According to DFT (PBE), Fe3Co2Mn (P4/mmm) (-2% biaxial strain in the (001) plane) has a length of lattice vector a of 2.774 Å, a lattice parameter c of 8.747 Å, a crystal density of 8.393 g/cm^3, a mean NN distance of 2.440 Å, a shortest Mn–neighbor distance in the first coordination shell of 2.438 Å and a maximum first-shell Mn–neighbour separation r_max of 2.438 Å.
Experimentally, unstrained LiC6 (first-stage graphite intercalation compound, P6/mmm) has a = 4.305, c = 3.706 Å. At the DFT (PBEsol) level, fully lithiated graphite (LiC6) ((0001)-plane biaxial strain: -1.5%) shows a length of lattice vector a of 4.245 Å, a lattice parameter c of 3.662 Å, a crystal density of 2.296 g/cm^3, a mean NN distance of 1.541 Å, a shortest Li–neighbor distance in the first coordination shell of 2.315 Å and a maximum first-shell Li–neighbour separation r_max of 2.315 Å.
At the DFT (PBE) level, orthorhombic Cu3Ag3NAs (Pmmm, no. 47) shows a length of lattice vector a of 4.655 Å, a b lattice parameter of 4.802 Å, a lattice parameter c of 8.225 Å, a crystal density of 5.447 g/cm^3 and a mean NN distance of 2.149 Å.
According to rev-vdW-DF2, GeSn3O4 (Cm) (at 2 GPa) has a length of lattice vector a of 4.886 Å, a b lattice parameter of 4.657 Å, a lattice parameter c of 11.41 Å, a crystal density of 6.310 g/cm^3, a mean NN distance of 2.076 Å and an average distance from the Ge site to its 4 nearest neighbors of 2.191 Å.
At the DFT (PBEsol) level, tetragonal ZrNbCN (P4/mmm, no. 123) (pressure: 8 GPa) shows a length of lattice vector a of 3.142 Å, a lattice parameter c of 4.491 Å, a crystal density of 7.870 g/cm^3, a mean NN distance of 2.222 Å, a shortest Zr–neighbor distance in the first coordination shell of 2.222 Å and a maximum first-shell Zr–neighbour separation r_max of 2.246 Å.
At the DFT (PBEsol) level, monoclinic Cu3AgNi2 (Pm, no. 6) ((001)-plane biaxial strain: +2.4%) shows a length of lattice vector a of 4.521 Å, a b lattice parameter of 2.654 Å, a lattice parameter c of 6.155 Å, a crystal density of 9.354 g/cm^3, a mean NN distance of 2.495 Å and a shortest Cu–neighbor distance in the first coordination shell of 2.460 Å.
According to DFT (PBEsol), monoclinic SnCdNa2Se4 (C2/m, no. 12) ((010)-plane biaxial strain: -0.75%) has a length of lattice vector a of 13.94 Å, a b lattice parameter of 3.989 Å, a lattice parameter c of 6.859 Å, a crystal density of 5.241 g/cm^3, a mean NN distance of 2.769 Å and a shortest Se–neighbor distance in the first coordination shell of 2.662 Å.
At the DFT (PBEsol) level, orthorhombic ReW3 (Immm, no. 71) (uniaxial [001] strain of +3%) shows a length of lattice vector a of 3.111 Å, a b lattice parameter of 4.402 Å, a lattice parameter c of 9.142 Å, a crystal density of 19.57 g/cm^3, a mean NN distance of 2.696 Å and a shortest Re–neighbor distance in the first coordination shell of 2.695 Å.
According to r2SCAN meta-GGA, orthorhombic V2H (C222, no. 21) has a length of lattice vector a of 3.075 Å, a b lattice parameter of 4.352 Å, a lattice parameter c of 4.356 Å, a crystal density of 5.861 g/cm^3, a mean NN distance of 1.778 Å and a shortest V–neighbor distance in the first coordination shell of 1.778 Å.
At the DFT (PBE) level, Ba2SnTiO6 (P4/mmm) (-1% biaxial strain in the (001) plane) shows a length of lattice vector a of 4.078 Å, a lattice parameter c of 8.255 Å, a crystal density of 6.498 g/cm^3, a mean NN distance of 2.185 Å, a shortest Ba–neighbor distance in the first coordination shell of 2.855 Å and a maximum first-shell Ba–neighbour separation r_max of 2.948 Å.
At the DFT (PBEsol) level, tetragonal SnHfPb2O6 (P4mm, no. 99) shows a length of lattice vector a of 4.105 Å, a lattice parameter c of 8.237 Å, a crystal density of 9.663 g/cm^3, a mean NN distance of 2.138 Å, a shortest Sn–neighbor distance in the first coordination shell of 1.996 Å and a maximum first-shell Sn–neighbour separation r_max of 2.105 Å.
According to r2SCAN meta-GGA, trigonal Mo2W3TaN6 (P3m1, no. 156) has a length of lattice vector a of 2.879 Å, a lattice parameter c of 17.25 Å, a crystal density of 13.52 g/cm^3, a mean NN distance of 2.181 Å, a shortest Mo–neighbor distance in the first coordination shell of 2.208 Å and a maximum first-shell Mo–neighbour separation r_max of 2.240 Å.
At the DFT (PBEsol) level, tetragonal In2Mn3Re3C2 (P4mm, no. 99) (remark: not the ground state) shows a length of lattice vector a of 4.036 Å, a lattice parameter c of 7.994 Å, a crystal density of 12.46 g/cm^3 and a mean NN distance of 2.139 Å.
According to DFT (PBE), tetragonal V2CN (P4/mmm, no. 123) ((110)-plane biaxial strain: -2.4%) has a length of lattice vector a of 2.907 Å, a lattice parameter c of 4.040 Å, a crystal density of 6.224 g/cm^3, a mean NN distance of 2.019 Å, a shortest N–neighbor distance in the first coordination shell of 2.019 Å and a maximum first-shell N–neighbour separation r_max of 2.092 Å.
At the r2SCAN meta-GGA level, monoclinic Mo3W5 (P2, no. 3) (pressure: 16 GPa) shows a length of lattice vector a of 2.695 Å, a b lattice parameter of 8.829 Å, a lattice parameter c of 5.165 Å, a crystal density of 16.56 g/cm^3, a mean NN distance of 2.694 Å and a shortest Mo–neighbor distance in the first coordination shell of 2.692 Å.
At the r2SCAN+D3(BJ) level, In2TeSe (P-6m2) (+3% biaxial strain in the (0001) plane) shows a length of lattice vector a of 4.297 Å, a lattice parameter c of 34.00 Å, a crystal density of 5.329 g/cm^3, a mean NN distance of 2.764 Å, a shortest Te–neighbor distance in the first coordination shell of 2.840 Å and a maximum first-shell Te–neighbour separation r_max of 2.841 Å.
At the DFT (PBEsol) level, trigonal Co2MgO3 (P3m1, no. 156) (pressure: 16 GPa) shows a length of lattice vector a of 3.120 Å, a lattice parameter c of 7.174 Å, a crystal density of 5.220 g/cm^3, a mean NN distance of 1.861 Å and an average distance from the Co site to its 4 nearest neighbors of 1.871 Å.
At the r2SCAN meta-GGA level, trigonal Nb2Ba4O9 (P-3m1, no. 164) shows a length of lattice vector a of 5.939 Å, a lattice parameter c of 8.313 Å, a crystal density of 5.749 g/cm^3 and a mean NN distance of 2.170 Å.
When Tb2Co7B3 (P6/mmm) is measured, a = 5.057 Å (298 K). At the DFT (PBE) level, Tb2Co7B3 (P6/mmm) shows a length of lattice vector a of 5.033 Å and a lattice parameter c of 12.73 Å.
According to PBE+D3(BJ), trigonal PbSiN2 (P3m1, no. 156) has a length of lattice vector a of 3.123 Å, a lattice parameter c of 7.123 Å, a crystal density of 7.266 g/cm^3 and a mean NN distance of 1.889 Å.
At the r2SCAN meta-GGA level, Zr2Ti2NbN5 (Immm) (+1.5% biaxial strain in the (100) plane) shows a length of lattice vector a of 3.093 Å, a b lattice parameter of 4.508 Å, a lattice parameter c of 15.86 Å, a crystal density of 6.623 g/cm^3, a mean NN distance of 2.190 Å and a shortest Zr–neighbor distance in the first coordination shell of 2.219 Å.
According to DFT (PBEsol), orthorhombic Ni2LaDyC4 (Amm2, no. 38) ((001)-plane biaxial strain: +2.4%) has a length of lattice vector a of 7.671 Å, a b lattice parameter of 4.617 Å, a lattice parameter c of 5.865 Å, a crystal density of 7.464 g/cm^3, a mean NN distance of 1.843 Å and a shortest Ni–neighbor distance in the first coordination shell of 1.947 Å.
According to DFT (PBE), orthorhombic NbTa2HfC4 (Cmmm, no. 65) (uniaxial [100] strain of -1.5%) has a length of lattice vector a of 6.294 Å, a b lattice parameter of 9.053 Å, a lattice parameter c of 3.207 Å, a crystal density of 12.38 g/cm^3, a mean NN distance of 2.242 Å and a shortest Hf–neighbor distance in the first coordination shell of 2.264 Å.
According to DFT (PBEsol), an isolated sheet of In2SeS has a length of lattice vector a of 3.935 Å, a b lattice parameter of 10.97 Å, a mean NN distance of 2.565 Å and a vertical distance between the top and bottom atoms of 3.246 Å.
According to r2SCAN meta-GGA, cubic Zn2PdLi (Fm-3m, no. 225) (pressure: 5 GPa) has a length of lattice vector a of 5.944 Å, a crystal density of 7.723 g/cm^3, a mean NN distance of 2.574 Å and an average distance from the Zn site to its 8 nearest neighbors of 2.574 Å.
According to DFT (PBEsol), monoclinic ZnMnCd2Te4 (Cm, no. 8) has a length of lattice vector a of 14.79 Å, a b lattice parameter of 4.471 Å, a lattice parameter c of 7.750 Å, a crystal density of 5.631 g/cm^3, a mean NN distance of 2.690 Å and a β (conventional cell) of 99.96 degrees.
At the DFT (PBEsol) level, tetragonal NiCoSi4 (P4/mmm, no. 123) ((001)-plane biaxial strain: -2%) shows a length of lattice vector a of 3.693 Å, a lattice parameter c of 5.470 Å, a crystal density of 5.119 g/cm^3, a mean NN distance of 2.288 Å, a shortest Co–neighbor distance in the first coordination shell of 2.283 Å and a maximum first-shell Co–neighbour separation r_max of 2.283 Å.
According to r2SCAN meta-GGA, tetragonal VTiHf2N4 (P4mm, no. 99) (pressure: 8 GPa) has a length of lattice vector a of 3.071 Å, a lattice parameter c of 8.680 Å, a crystal density of 10.38 g/cm^3, a mean NN distance of 2.064 Å, a shortest Hf–neighbor distance in the first coordination shell of 2.067 Å and a maximum first-shell Hf–neighbour separation r_max of 2.338 Å.
According to DFT (PBEsol), Sn2SiGeO8 (Pmmm) (+2% biaxial strain in the (001) plane) has a length of lattice vector a of 3.069 Å, a b lattice parameter of 6.543 Å, a lattice parameter c of 6.489 Å, a crystal density of 5.941 g/cm^3, a mean NN distance of 1.929 Å and a shortest Si–neighbor distance in the first coordination shell of 1.846 Å.
At the DFT (PBEsol) level, Au3CuSn4 (Pmma) (+3% uniaxial strain along [001]) shows a length of lattice vector a of 5.432 Å, a b lattice parameter of 4.137 Å, a lattice parameter c of 15.41 Å, a crystal density of 10.83 g/cm^3, a mean NN distance of 2.741 Å and a shortest Cu–neighbor distance in the first coordination shell of 2.671 Å.
According to DFT (PBE), rhombohedral Al5V (R-3c, no. 167) ((0001)-plane biaxial strain: +2%) has a length of lattice vector a of 5.043 Å, a lattice parameter c of 25.84 Å, a crystal density of 3.253 g/cm^3, a mean NN distance of 2.707 Å, a shortest Al–neighbor distance in the first coordination shell of 2.697 Å and a maximum first-shell Al–neighbour separation r_max of 3.125 Å.
According to DFT (PBE), monoclinic SnTi2Pb3O9 (Cm, no. 8) ((001)-plane biaxial strain: +0.75%) has a length of lattice vector a of 11.30 Å, a b lattice parameter of 5.513 Å, a lattice parameter c of 7.299 Å, a crystal density of 7.338 g/cm^3, a mean NN distance of 2.023 Å and a shortest O–neighbor distance in the first coordination shell of 1.732 Å.